{"compound": "CoIrTi2", "space_group": "R-3m", "method": "HSE06", "magnetization M [Bohr magnetons per atom]": 0.00}